DFT results

4H-CSi, nearest-neighbor Cl_{C}–Sc_{Si} pair, 4H polytype, charge -2, on the C site with 4 Si at 1.88 to 1.90 Å and the Si site with 4 C at 1.88 to 1.89 Å, atom: Si with 3 C at 1.85 to 1.86 Å and 3 Si at 2.43 to 2.51 Å, 2.6 Å from the defect
functional: r2SCAN
Bader charge of Si (ground state): 1.85 e
change in the Bader charge of Si (from the perfect crystal): -0.88 e